{"formula": "(112) α-TeO₂ surface", "sg": "No. 92", "xc": "r²SCAN", "surface energy [J m-2]": 0.53}
{"formula": "Sc₃Gd₁₃O₂₄", "sg": "No. 148", "xc": "r²SCAN", "bulk modulus B0 [GPa]": 148}
{"formula": "ordered Hg₀.₆Zn₀.₄BeTe₂", "sg": "No. 82", "xc": "r²SCAN", "formation energy per atom [eV/atom]": -0.39}
{"formula": "(112) Sn₂AlCu₂Cs₃S₈ surface", "sg": "No. 89", "xc": "r²SCAN", "remark": "perhaps lowered by a distortion", "surface energy [J m-2]": 0.44}